DFT results

Compound & Space group & Theory & Result \\
\hline
Pd2RhSn & I-4m2 & r2SCAN meta-GGA & Fermi-level density of states g(E$_{F}$) in the presence of SOC 0.40 per eV per atom \\
MgMn$_{2}$(BO$_{3}$)$_{2}$ & R-3, no. 148 & r2SCAN+U & Mn quadrupolar coupling magnitude 13.6 MHz; highest Mn NQR frequency 4.08 MHz; zz component of the B electric-field-gradient tensor in its principal axis system 2.79 ×10²¹ V/m²; electric field gradient asymmetry η at the boron nucleus 0.00; B quadrupolar coupling magnitude 2.74 MHz; highest B NQR frequency 1.37 MHz \\
Ca$_{2}$NiPd$_{2}$ & Immm, no. 71 & r2SCAN meta-GGA & partial DOS of Ca 3d states at E$_{F}$ per eV and Ca atom 0.16; partial DOS of Ni 3d states at E$_{F}$ per eV and Ni atom 0.66; partial DOS of Pd 4d states at E$_{F}$ per eV and Pd atom 0.15 \\
RuOsSb$_{4}$ & P2/m, no. 10 & r2SCAN with spin–orbit coupling & spin splitting of the valence band 0.00 meV; α (VB spin splitting) 0.00 eV Å; spin-orbit-induced spin splitting in the conduction band 0.00 meV; coefficient α of the linear-in-k spin splitting in the conduction band 0.00 eV Å \\
NbNi$_{3}$Si$_{2}$ & C2/m, no. 12 & r2SCAN meta-GGA & Nb 4d orbital occupancy per atom 4.4; Nb 4d-band center vs. E$_{F}$ (occupied states) -2.69 eV; Ni 3d orbital occupancy per atom 8.9; Ni 3d-band center vs. E$_{F}$ (occupied states) -2.57 eV; Si 3p orbital occupancy per atom 3.0; Si 3p-band center vs. E$_{F}$ (occupied states) -4.46 eV \\
Mn$_{2}$Fe$_{4}$GeSi & P-4m2, no. 115 & r2SCAN meta-GGA & Ge quadrupolar coupling magnitude 1.36 MHz; highest Ge NQR frequency 0.227 MHz; zz component of the Si electric-field-gradient tensor in its principal axis system -0.19 ×10²¹ V/m²; electric field gradient asymmetry η at the silicon nucleus 0.00 \\
Ba$_{2}$InBiP & P2$_{1}$/m, no. 11 & r2SCAN+rVV10 & closest In–P contact distance 2.49 Å; closest In–Bi contact distance 2.92 Å; closest Ba–P contact distance 3.06 Å \\
Pu$_{2}$Mo$_{3}$Si$_{4}$ & P2$_{1}$/c, no. 14 & r2SCAN meta-GGA & NN Si–Si separation 2.52 Å; closest Mo–Si contact distance 2.53 Å; closest Pu–Si contact distance 2.82 Å \\
NaMnPuCl6 & P-31c & HSE06 hybrid DFT & calculated band gap E$_{g}$ 3.61 eV \\
NbOBr$_{2}$Cl & C2, no. 5 & r2SCAN+rVV10 & elastic stiffness C44 12.0 GPa; elastic stiffness C55 6.4 GPa; elastic stiffness C66 10.4 GPa; elastic stiffness C15 0.5 GPa; elastic stiffness C25 0.8 GPa; elastic stiffness C35 0.3 GPa \\
C$_{11}$H$_{14}$N$_{2}$O$_{5}$ & P2$_{1}$, no. 4 & r2SCAN+rVV10 & m$_{h}$* along a 32 m_e; effective mass of holes in the b direction 48 m_e \\
AgSnAsS4 & Imma & r2SCAN meta-GGA & zz component of the Ag electric-field-gradient tensor in its principal axis system -0.43 ×10²¹ V/m²; electric field gradient asymmetry η at the silver nucleus 0.67; zz component of the Sn electric-field-gradient tensor in its principal axis system -4.83 ×10²¹ V/m²; electric field gradient asymmetry η at the tin nucleus 0.42; zz component of the As electric-field-gradient tensor in its principal axis system 1.04 ×10²¹ V/m²; electric field gradient asymmetry η at the arsenic nucleus 0.40 \\